DFT results

SnSSe, 2D form / MACE-MPA-0 (machine-learned potential) (remark: without LO-TO splitting) / ω_max(Γ): 295 cm⁻¹
monoclinic AsB₃ [Cm] / rVV10 (remark: without LO-TO splitting) / ω_max(Γ): 1163 cm⁻¹